DFT results

transition-state theory on r2SCAN+rVV10 predicts that a single Mo adatom on a MoTe2 monolayer (remark: this method missed its lab check on barriers; the adatom is metastable, as it's lower once it enters or rearranges the surface; functionals disagree on its spin) has an adatom hop rate per path along the easy diffusion direction at 25 °C of 2.2e+09 s⁻¹, an adatom hop rate per path along the easy diffusion direction at 100 °C of 9.1e+09 s⁻¹, an adatom hop rate per path along the easy diffusion direction at 250 °C of 4.7e+10 s⁻¹ and an adatom hop rate per path along the easy diffusion direction at 400 °C of 1.2e+11 s⁻¹.
r2SCAN+rVV10 predicts that an inhibitor layer of (dimethylamino)dimethyl(octyl)silane (bound by SiMe2(nOct)(NMe2) → SiC12H28N* + ½ H2) on bare Cu(111) (1.48 nm² cell, 0.7 molecules per nm²) has a work function of 3.86 eV.
PBEsol ΔSCF on r2SCAN+rVV10 geometries predicts that an F atom (in CHF2; bonded to C; one of 2 alike) of reacted CF2 (turned into CHF2 (with H from the slab, on O)) on Si(100)-(2×1) slab with one OH at the same end of every dimer in a row and one H at the opposite end (adsorption density 0.85 nm⁻²) (remark: not checked against measurements; other products may be lower) has a F 1s BE shift (reference: F attached to C in CF2 vapor) of -4.18 eV.
HSE06 on r2SCAN geometries predicts that an O atom (bonded to 3 In and 1 Ga; to 2 In and 1 Ga without the defect; 2.53 Å from the defect) at an O vacancy holding one H (charge -1; as H on metal; the missing O was bonded to 1 In, 1 Ga and 2 Zn; nearest metals Zn at 1.7 Å, Zn at 1.8 Å, Ga at 1.8 Å, In at 2.6 Å and Zn at 3.3 Å) in InGaZnO4 quenched into the amorphous state at 270 K ps⁻¹ (remark: such values missed their lab check; a learned potential made the glass; it may ionize in a larger cell; metals trap two of the electrons, and in HSE06 such forms are almost never as stable as charge +1) has a ¹⁷O QCC (C_Q) of 3.89 MHz.
RPBE//r2SCAN+rVV10 gives the reaction Hf(NEtMe)4 → Hf(NEtMe)3* + NEtMe* (dissociative adsorption) on clean monoclinic HfO2(-111) (1.31 nm² surface cell) (remark: not checked against measurements; a more strongly bound state lies off this path) a precursor-state adsorption energy before reaction (negative = bound) of 0.69 eV.
r2SCAN meta-GGA predicts that monoclinic (P21/c) HfO2 with Ca on 3.12% of the cation sites and compensating vacancies on 1.56% of the O sites (clamped to the polar phase's (001) plane at -2% biaxial strain, in its own lowest orientation, one quasi-random Hf31CaO63 cell) (remark: not checked against measurements) has an average low-frequency dielectric constant at constant strain of 16.7, an out-of-plane static dielectric constant (constant strain, long axis parallel to the film normal, twofold axis perpendicular to it) of 14.6, a direction-averaged optical permittivity of 4.52, a smallest principal value of εr^S (static) of 14.1, an intermediate principal value of the clamped static dielectric tensor of 17.7 and a highest principal static relative permittivity at constant strain of 18.2.
r2SCAN+rVV10 gives thiophene adsorbed on diamond(100)-(2×1), with one H on each dimer atom (undissociated, 0.99 molecules/nm²) (remark: not checked against measurements) an adsorption energy, defined as E(adsorbate/surface) − E(surface) − E(free adsorbate) of -0.37 eV.
optB88-vdW//r2SCAN+rVV10 gives the reaction MoCl5 → MoCl4* + Cl* at a full inhibitor layer of aniline (bound by aniline → C6H6N* + H*; 4.5 per nm²) on bare C54-TiSi2(001) (1.57 nm² cell) (remark: not checked against measurements; from a constrained structure, not a true saddle; its electronic state is in doubt; other bonds change too; the inhibitors move aside, over an unknown barrier; the slab has a lower form; the top may be a constrained point on the way into the layer) a transition-state energy referenced to the reactants at infinite separation of 1.60 eV and a TS energy on the inhibited surface relative to that on the uninhibited surface, each at its best site of 8.40 eV.
transition-state theory on rev-vdW-DF2//r2SCAN+rVV10 predicts that the reaction O-[C3H9Si]* + MoCl5 → O-MoCl4* + [C3H9Si]Cl at a full inhibitor layer of (dimethylamino)trimethylsilane (bound by SiMe3(NMe2) + H* → SiC3H9* + C2H7N; 2.5 per nm²) on amorphous Si2N2O substrate exposing 1.7 NH2, 3.4 OH and 3.4 NH sites per square nanometer (1.18 nm² slab cell, gas phase at 10 Pa) (remark: not checked against measurements; from a constrained structure, not a true saddle; its edge-sharing tetrahedra may be unusually reactive; one patch of a glass that a learned potential made; the slab has a lower form; with estimated vibrations) has a lg(r_net / s⁻¹) per site, competing pathways excluded, T = 250 °C of -17.9, a lg(r_net / s⁻¹) per site, competing pathways excluded, T = 400 °C of -14.6 and a lg(r_net / s⁻¹) per site, competing pathways excluded, T = 550 °C of -12.5.
harmonic transition-state theory on r2SCAN+rVV10//rev-vdW-DF2 gives *AlH(CH3)2F + *TiF3 → *Al(CH3)2F + *TiHF3 on Al-terminated Al3Ti(110) (remark: the same calculation in rev-vdW-DF2 missed its lab check on barriers) a log10(k_rev/s⁻¹) at 300 °C, per site at unit coverages of 5.1.
TASK gives interstitial H near the interface of amorphous Al2O3 on amorphous In3GaZn2O8 (2.3 Å into the amorphous Al2O3 from interface 1, bonded to 1 O at charge +1, bonded to 1 Ga + 1 In at charge -1) (remark: one site in one model; shallow levels aren't counted) an only stable charge state within the gap of amorphous In3GaZn2O8 of 1 e.
r2SCAN+rVV10 predicts that NH2 adsorbed on amorphous Al2O3 with 7.2 F per nm² (coverage 0.90 per nm², intact) (remark: one small patch, and a learned potential made the glass; the surface is metastable, as it has a lower form) has a shortest N-Al bond length between adsorbate and surface of 1.99 Å and a largest change in N-H bond length on adsorption of -0.007 Å.
r2SCAN + a Boltzmann size-effect model gives tetragonal ZrNi2Al5 (I4/mmm, no. 139) (monocrystalline with (001) top facet, current flow in the plane of that facet and normal to [100], zero surface specularity) (remark: not checked against measurements; its bulk resistivity comes from a calculation that missed its lab check) a film resistivity ρ at t = 5 nm, T = 295 K of 21.5 μΩ-cm, a film resistivity ρ at t = 10 nm, T = 295 K of 16.5 μΩ-cm and a film resistivity ρ at t = 20 nm, T = 295 K of 13.7 μΩ-cm.
transition-state theory on rev-vdW-DF2 on r2SCAN+rVV10 geometries predicts that one sulfur atom on defect-free free-standing single-layer hexagonal BN (remark: not checked against measurements; bonds of the sheet break open; the atom probably desorbs more easily than it passes; rough, by a factor of ten or more; no tunnelling) has a log10 of the hopping rate in 1/s over the barrier through the sheet, from the landing position at 25 °C of -94.0 and a log10 of the hopping rate in 1/s over the barrier through the sheet, from the landing position at 400 °C of -35.0.
transition-state theory on optB88-vdW//r2SCAN+rVV10 gives the reaction MoOF3* + H2 → MoHF3(OH)* on amorphous SiO2 with 4.1 OH per nm², carrying the product of O-H* + MoOF4 → O-MoOF3* + HF (1.45 nm² slab cell, gas phase at 10 Pa) (remark: not checked against measurements; one patch of a glass that a learned potential made; the product can fall back, so it assumes a further step that takes 1 s; the slab has a lower form; with estimated vibrations) a lg(r_net / s⁻¹) per site, competing pathways excluded, T = 150 °C of -28.2, a lg(r_net / s⁻¹) per site, competing pathways excluded, T = 250 °C of -25.1, a lg(r_net / s⁻¹) per site, competing pathways excluded, T = 350 °C of -22.9 and a lg(r_net / s⁻¹) per site, competing pathways excluded, T = 450 °C of -21.4.
rev-vdW-DF2 on r2SCAN+rVV10 geometries predicts that isolated Fe atom on free-standing monolayer h-BN with a tetravacancy (one N and its 3 neighbours removed) whose 6 rim sites are occupied by O (remark: not checked against measurements) has a penetration barrier through the sheet from the landing site of 0.59 eV.
r2SCAN meta-GGA predicts that a freestanding [100]-oriented nanowire, 0.91 nm in diameter, of cubic nickel monoaluminide (NiAl) (Pm-3m, no. 221) (Al8Ni8 per period, 16 atoms in total) has a fraction of bulk bonds broken in the ideal cut (bond cutoff 2.97 Å) of 27 % and a ratio of undercoordinated to total atoms Nuc/N_tot for the ideal bulk truncation of 75 %.
r2SCAN+rVV10 predicts that one iridium atom on an unsupported, defect-free monolayer of 1T-HfSe2 (at its adsorption site) has a Bader charge of Ir of -0.48 e, a local magnetic moment on the Ir atom from Hirshfeld partitioning of 0.41 μB, a net spin moment of 1 μB, a minimum Ir–Se distance of 2.37 Å and a minimum Ir–Hf distance of 2.71 Å.
r2SCAN+rVV10 predicts that one Al atom on free-standing graphene with a single C vacancy (remark: not checked against measurements; leaving the opening costs more) has a penetration barrier through the sheet from the landing site of 1.38 eV.
r2SCAN meta-GGA predicts that a Ga atom (bonded to 4 O; 3.40 Å from the defect) at interstitial H (charge -1; as a hydroxyl; nearest metals Ga at 2.4 Å, Ga at 2.5 Å, Ga at 2.5 Å, Ga at 2.6 Å and Ga at 2.9 Å) in amorphous form of Ga2O3 (remark: not checked against measurements; a learned potential made the glass; metals trap two of the electrons, and in HSE06 such forms are almost never as stable as charge +1; without the cell's charged background, about 0.2 eV higher per unit of positive charge; with the core hole its sign may differ) has an initial-state Ga 1s core-level binding energy shift relative to the Ga average in the defect-free film of 0.25 eV and an initial-state contribution to the Ga 1s binding energy shift, referenced to the same atom with no defect present of -0.01 eV.
PBE0-D3(BJ)//ωB97X-D3(BJ) gives the gas-phase dissociative electron attachment e⁻ + Mg(OH)2 → Mg(OH) + OH⁻ (remark: not checked against measurements) a thermochemical threshold at 0 K of 2.83 eV.
r2SCAN meta-GGA predicts that the 14 O atoms (those within 4 Å of the defect) at an O vacancy holding one H (charge -1; as H on metal; the missing O was bonded to 4 In; nearest metals In at 1.9 Å, In at 2.1 Å, In at 2.3 Å, In at 2.6 Å and Zn at 3.1 Å) in non-crystalline In-Zn oxide of metal composition In:Zn = 1:1 (remark: not checked against measurements; a learned potential made the glass; it may ionize in a larger cell; metals trap two of the electrons, and in HSE06 such forms are almost never as stable as charge +1; without the cell's charged background, about 0.2 eV higher per unit of positive charge) has an average O 1s XPS binding-energy shift (initial-state approximation, referenced to the same atoms without the defect) of -0.17 eV.
PBEsol ΔSCF on r2SCAN geometries gives the Ga-P pair (Ga_i–P_N) in wurtzite gallium mononitride (P63mc, no. 186) (charge +1, atom: Ga with 2 N at 1.90 to 2.18 Å, 4 Ga at 2.24 to 2.62 Å and 1 P at 2.32 Å, part of the defect) (remark: such values missed their lab check, which had only other elements) a Ga 2p core-level binding energy shift from the defect-free crystal of 0.41 eV.
DFT (PBEsol) predicts that hexagonal LiIr (P-6m2, no. 187) (structure optimized with r2SCAN) has a ballistic conductance per unit area across the (0001) plane of 0.0756 ×10¹⁵ S/m², a ballistic conductance per unit area across the (10-10) plane of 1.16 ×10¹⁵ S/m², a ballistic conductance per unit area across the (11-20) plane of 1.22 ×10¹⁵ S/m² and a ballistic conductance per unit area across the (10-11) plane of 1.03 ×10¹⁵ S/m².
DFT-LDA predicts that rock-salt MgO ((111) film at -1% biaxial strain, space group R-3m) (remark: not checked against measurements) has a strain energy with respect to the stress-free structure of 4.9 meV per formula unit and a mean biaxial stress (negative if compressive) of -4.4 GPa.
ωB97M-V//PBE0-D3(BJ) gives the gas-phase reaction WHF4 → WF3 + HF (remark: not checked against measurements) a reaction enthalpy ΔHr at T = 298 K of 188.8 kJ mol⁻¹, a ΔG_rxn at 298 K and 1 bar of 146 kJ mol⁻¹, a ΔG_rxn at 500 K and 1 bar of 117 kJ mol⁻¹ and a ΔG_rxn at 700 K and 1 bar of 88 kJ mol⁻¹.
scalar-relativistic r2SCAN predicts that an isolated neutral Cl–W atom pair (lowest-energy electronic state found) has an excitation energy from the lowest to the next electron configuration found at 0.9 Å of 0.61 eV, an excitation energy from the lowest to the next electron configuration found at 1 Å of 0.11 eV, an excitation energy from the lowest to the next electron configuration found at 1.1 Å of 0.47 eV, an excitation energy from the lowest to the next electron configuration found at 1.2 Å of 0.85 eV, an excitation energy from the lowest to the next electron configuration found at 1.3 Å of 0.41 eV and an excitation energy from the lowest to the next electron configuration found at 1.4 Å of 0.03 eV.
r2SCAN meta-GGA predicts that boron-doped SiGe (F-43m) with a dopant concentration of 3.7×10²⁰ atoms/cm³ (1.56% of the germanium replaced) (ordered alloy supercell, periodic charge-neutral doping, pristine r2SCAN lattice constants, SOC not included) (remark: not checked against measurements) has a VBM position above EF of 0.188 eV and a conduction band minimum relative to the Fermi level of 0.952 eV.
HISS + transition-state theory with r2SCAN prefactors gives an O vacancy in amorphous Ga-Zn oxide (Ga:Zn = 1:1) (162-atom sample no. 8) (remark: a learned potential made the glass; not checked against measurements) a log10 of the defect diffusion coefficient in cm²/s for charge state +2 at 100 °C of -33.8, a log10 of the defect diffusion coefficient in cm²/s for charge state +2 at 200 °C of -26.5, a log10 of the defect diffusion coefficient in cm²/s for charge state +2 at 300 °C of -21.9 and a log10 of the defect diffusion coefficient in cm²/s for charge state +2 at 400 °C of -18.6.
DFT-LDA gives monoclinic (P21/c) HfO2 with Dy on 12.5% of the cation sites and compensating vacancies on 3.12% of the O sites (stress-free, one quasi-random Hf28Dy4O62 cell) (remark: not checked against measurements) an energy relative to the polar orthorhombic Pca2_1 phase of -20.4 meV per formula unit.
r2SCAN-D4//PBE0-D3(BJ) gives the gas-phase reaction GeF4 + H2S → GeF3(SH) + HF (remark: not checked against measurements) a reaction enthalpy ΔHr at T = 298 K of 3.4 kJ mol⁻¹.
optB88-vdW//rev-vdW-DF2 gives triclinic tungstia (remark: not checked against measurements; has imaginary modes) a harmonic formation enthalpy at 298 K relative to solid W and gaseous O2 at 1 bar of -2.364 eV per atom.